Crystal, Space group, System, Theory, Calculated E_gap [eV]
LaIrIn2(010) slab, #63, 10.2 Å film, rev-vdW-DF2, 0.00
BaScTe3(110) slab, #12, 11.0 Å film, HISS+SOC, 1.93